First-principles data

HSE06 run on HfNa₄Te₄ (I4̄2m, tetragonal) finished: theoretical band gap = 2.88 eV
r2SCAN run on Ba4PtGa4 (P42/nmc) finished: theoretical band gap = 0.00 eV